First-principles data

With DFT (r2SCAN), we obtain for F substituting for O in SrZnO2 [P3121] (1 in 18) an a-axis length of 5.696 Å, a c of 6.597 Å, an avg. dopant–NN distance (2 neighbors) of 2.213 Å and a relative change in volume per atom of 1.559 %. Calculations on BaGa2MgPt2 [C2/m, No. 12] with DFT (PBEsol) yield an a-axis length of 7.652 Å, a unit-cell parameter b of 4.402 Å, a c of 7.531 Å, a mass density of 9.050 g/cm3, an average distance from each atom to its closest neighbor of 2.757 Å and a mean bond length at the Mg site for 12-fold coordination of 2.875 Å. With hybrid DFT (HSE06), we obtain for S_O in AgCNO [R-3, No. 148] (1 in 6) an a-axis length of 16.12 Å, a c of 5.821 Å, an average distance from the impurity site to its closest neighbour of 1.622 Å and a relative change in volume per atom of 2.797 %. With DFT (r2SCAN), we obtain for Cr_Ta in CGaTa2 MAX phase [P6_3/mmc, No. 194] (1 in 16) an a-axis length of 3.105 Å, a c of 13.42 Å, an avg. dopant–NN distance (3 neighbors) of 2.045 Å and a relative change in volume per atom of -1.160 %. With DFT (r2SCAN), we obtain for Sn_In (site 1 of 2) in GaInP2 [Cm, No. 8] (25% Sn) an a-axis length of 13.23 Å, a unit-cell parameter b of 4.004 Å, a c of 7.088 Å, an avg. dopant–NN distance (4 neighbors) of 2.583 Å and a relative change in volume per atom of 1.166 %. Calculations on Pb substituting for Ta in 2H-TaSe2 [P63/mmc] (5.56% Pb) with r²SCAN+D3(BJ) yield an a-axis length of 3.475 Å, a c of 12.96 Å, an avg. dopant–NN distance (6 neighbors) of 2.801 Å and a relative change in volume per atom of 1.498 %. Calculations on Ba substituting for Y in YVOSe2 [C2/m] (1 in 6) with DFT (r2SCAN) yield an a-axis length of 11.57 Å, a unit-cell parameter b of 3.767 Å, a c of 8.505 Å, an avg. dopant–NN distance (3 neighbors) of 2.639 Å and a relative change in volume per atom of 2.714 %. With DFT (r2SCAN), we obtain for Sr substituting for Ba in Ba4O3 [P-43m] (1 in 16) an a-axis length of 6.038 Å, an avg. dopant–NN distance (3 neighbors) of 2.437 Å and a relative change in volume per atom of -1.137 %. Calculations on Pt5CdP [P4/mmm] with DFT (r2SCAN) yield an a-axis length of 3.935 Å and a c of 7.101 Å. Calculations on Al5As3GaP3 [Pm, No. 6] with DFT (r2SCAN) yield an a-axis length of 6.822 Å, a unit-cell parameter b of 3.939 Å and a c of 9.646 Å. Calculations on Si_Ga in CoGaSn [F-43m, No. 216] (1 in 8) with DFT (r2SCAN) yield an a-axis length of 5.863 Å, an avg. dopant–NN distance (4 neighbors) of 2.449 Å and a relative change in volume per atom of -0.727 %. With DFT (r2SCAN), we obtain for CaO5TeZn [C2/c, No. 15] an a-axis length of 6.670 Å, a unit-cell parameter b of 9.223 Å and a c of 7.409 Å. With DFT (r2SCAN), we obtain for PdIn2 [I4/mcm] an a-axis length of 6.569 Å, a c of 5.702 Å, a mass density of 9.074 g/cm3, an average distance from each atom to its closest neighbor of 2.832 Å and a mean bond length at the In site for 15-fold coordination of 3.276 Å. Calculations on CGe2Si5 [P3m1, No. 156] with DFT (r2SCAN) yield an a-axis length of 3.716 Å and a c of 12.28 Å. With DFT (r2SCAN), we obtain for Cd_Mg in As4La2MgPd3 [P-4m2, No. 115] (1 in 4) an a-axis length of 4.436 Å, a c of 10.38 Å, an avg. dopant–NN distance (4 neighbors) of 2.722 Å and a relative change in volume per atom of 0.389 %. Calculations on Sb substituting for Se (next to 1 Cd and 3 Hg) in Cd7HgS6Se2 [P3m1] (1 in 6) with DFT (r2SCAN) yield an a-axis length of 4.208 Å, a c of 27.64 Å, an avg. dopant–NN distance (4 neighbors) of 2.714 Å and a relative change in volume per atom of 0.688 %. Calculations on Se_O (site 2 of 3) in CsH3Li2O3 [P2_1/m, No. 11] (1 in 12) with DFT (r2SCAN) (remark: doubtful) yield an a-axis length of 6.464 Å. Calculations on aluminium sulphide (Al2S3) [I4_1md, No. 109] with hybrid DFT (HSE06) yield an a-axis length of 6.735 Å, a c of 10.61 Å, a mass density of 2.072 g/cm3, an average distance from each atom to its closest neighbor of 2.228 Å and a mean bond length at the S site for 2-fold coordination of 2.259 Å. When Al2S3 (hexagonal, P63mc) is measured, the density is 2.37 g/cm³. Calculations on Ge_S (site 2 of 3) in wurtz-stannite CdCu2S4Si (1 in 16) with DFT (r2SCAN) yield an a-axis length of 7.530 Å, a unit-cell parameter b of 6.505 Å, a c of 6.322 Å, an avg. dopant–NN distance (4 neighbors) of 2.429 Å and a relative change in volume per atom of 1.270 %. Calculations on Lu_V in body-centered cubic vanadium metal (1 in 32) with DFT (PBEsol) yield an a-axis length of 2.983 Å, an avg. dopant–NN distance (8 neighbors) of 2.718 Å and a relative change in volume per atom of 2.378 %. Calculations on Zn_Al (next to 6 Al, 3 Cu and 3 W) in Al8Cu2MoW [P312, No. 149] (1 in 24) with DFT (r2SCAN) yield an a-axis length of 4.888 Å, a c of 8.498 Å, an avg. dopant–NN distance (12 neighbors) of 2.738 Å and a relative change in volume per atom of -0.088 %. Calculations on La3Y2 [R-3m, No. 166] with DFT (r2SCAN) yield an a-axis length of 3.698 Å, a c of 45.00 Å, a mass density of 5.558 g/cm3, an average distance from each atom to its closest neighbor of 3.658 Å and a shortest interatomic contact of 3.647 Å. With DFT (r2SCAN), we obtain for Ag substituting for Cu (site 1 of 4) in Ni3Cu4 [R3m] (25% Ag) an a-axis length of 2.576 Å, a c of 43.71 Å, an avg. dopant–NN distance (12 neighbors) of 2.666 Å and a relative change in volume per atom of 8.782 %. Calculations on HgPb7Te8 [Pmmm, No. 47] with DFT (r2SCAN) yield an a-axis length of 4.585 Å, a unit-cell parameter b of 6.507 Å and a c of 18.28 Å. Calculations on CoIn6 [P4/mmm] with DFT (r2SCAN) (remark: doubtful: the k-mesh, or the interpolation on it, may be too coarse) yield an a-axis length of 4.496 Å, a c of 7.978 Å and an average distance from each atom to its closest neighbor of 2.834 Å. With DFT (r2SCAN), we obtain for ZnGa2SnN4 [I-4] an a-axis length of 4.638 Å and a c of 9.197 Å. With DFT (r2SCAN), we obtain for Au_Al in AlC3Ta4 [P6_3/mmc, No. 194] (16.7% Au) an a-axis length of 3.124 Å, a c of 24.26 Å, an avg. dopant–NN distance (12 neighbors) of 3.016 Å and a relative change in volume per atom of 0.266 %. Calculations on P substituting for Se (site 2 of 2) in Ba5SSe4 [Immm] (1 in 20) with DFT (r2SCAN) yield an a-axis length of 4.667 Å, a unit-cell parameter b of 6.599 Å, a c of 23.37 Å, an avg. dopant–NN distance (6 neighbors) of 3.319 Å and a relative change in volume per atom of -0.009 %. Calculations on Ge4Si27As [Cm] with DFT (r2SCAN) yield an a-axis length of 12.72 Å, a unit-cell parameter b of 15.41 Å and a c of 9.233 Å. With DFT (r2SCAN), we obtain for Li_Cu in CuNi2Zn5 [I4/mmm, No. 139] (1 in 4) an a-axis length of 5.302 Å, a c of 7.044 Å, an avg. dopant–NN distance (12 neighbors) of 2.612 Å and a relative change in volume per atom of 0.235 %. Calculations on P_O in karelianite (vanadium trioxide) (1 in 24) with DFT (r2SCAN) yield an a-axis length of 5.012 Å, a c of 14.15 Å, an avg. dopant–NN distance (4 neighbors) of 2.223 Å and a relative change in volume per atom of 2.528 %. With DFT (r2SCAN), we obtain for Au2CuTi [P4/mmm, No. 123] an a-axis length of 3.030 Å, a c of 6.841 Å, a mass density of 13.36 g/cm3, an average distance from each atom to its closest neighbor of 2.709 Å and a shortest interatomic contact of 2.676 Å.